Formula; Symmetry; System; Method; Remark; Energy of formation [eV per atom]
monoclinic Ga3In3SSe5; Cm; -; SevenNet-l3i5+D3(BJ) (machine-learned potential); -; -0.53
trigonal Ni4PdCo; P3m1; -; HSE06 hybrid DFT; doubtful: it includes the strain energy of another functional's geometry; -0.05
hexagonal GaTi4C2As; P-6m2; -; SevenNet-0 (machine-learned potential); -; -0.89
trigonal La2UO6; P-3m1; -; HSE06 hybrid DFT; -; -3.48
BaCu2O2; I41/amd; -; MACE-MPA-0 (machine-learned potential); -; -1.43
monoclinic HgCd2ZnLa4Si4; C2; -; r2SCAN meta-GGA; -; -0.61
orthorhombic Al2Ga3P4Sb; Imm2; -; r²SCAN+rVV10; -; -0.47
monoclinic WReNb2Se8; Cm; -; r²SCAN+rVV10; doubtful: it includes the strain energy of another functional's geometry; -0.77
monoclinic Ag2Au5Pd2; C2/m; -; r2SCAN meta-GGA; -; -0.11
hexagonal Ga6Ni4Ca; P-6m2; -; DFT (PBEsol); -; -0.44
tetragonal Cu2CaAs2; P4/nmm; -; WC; doubtful: it includes the strain energy of another functional's geometry; -0.51
monoclinic NiY2Ge2; C2/m; -; HSE06 hybrid DFT; doubtful: it includes the strain energy of another functional's geometry; -0.92
orthorhombic Al3Cu2NiZrSc2; Amm2; -; PET-OMat-S (machine-learned potential); -; -0.52
V2CrS6; C2/m; sheet, 1 layer; DFT-LDA; doubtful: it includes the strain energy of another functional's geometry; -0.86
cubic NiCdRb2F6; Fm-3m; -; DFT (PBEsol); not the ground state; -2.29
Ti2WRh; P4/mmm; -; DFT-LDA; doubtful: it includes the strain energy of another functional's geometry; -0.47